Formula, Case, Functional, Remark, Bond length Mo-H [Å], Shortest bond length Mo-Mo [Å], Longest bond length Mo-Mo [Å], Bond length Mo-Si (to the adsorbate) [Å]
bare Mo(110), "surface Mo atom (bonded to H and 10 Mo, and to Si of the adsorbate; level with the adsorbate-free surface's top heavy atom; one of 2 alike) beside reacted SiH2 (split into SiH (on Mo) and H (on Mo)), coverage 0.89 per nm²", r2SCAN+rVV10, other products may be lower, 1.93, 2.68, 3.30, 2.49